Calculations on the (10-10) surface of MgCd2Se3 (P-3m1) (10.3 Å film) with MS0 (remark: doubtful: this method may have relaxed the cell to another structure than the given one) yield an EA of 4.1 eV.